Compound & Space group & Case & Method & Volume [Å³ per atom] \\
\hline
Li2SrSiO4 & P3121 & at 15 GPa & PET-OMat-S (machine-learned potential) & 10 \\